DFT (r2SCAN) gives ordered Ge₀.₅Si₀.₅ in C2/m a Ge RMS displacement per axis at 0 K of 0.041 Å and a Si RMS displacement per axis at 0 K of 0.048 Å.

HSE06 + SOC predicts that holes in Bi3AsSe3 in P21/m has a peak relaxation-time-normalized power factor at 300 K of 8.4 ×10¹⁰ W/(m K² s), a peak relaxation-time-normalized power factor at 600 K of 27 ×10¹⁰ W/(m K² s) and a peak relaxation-time-normalized power factor at 900 K of 48 ×10¹⁰ W/(m K² s).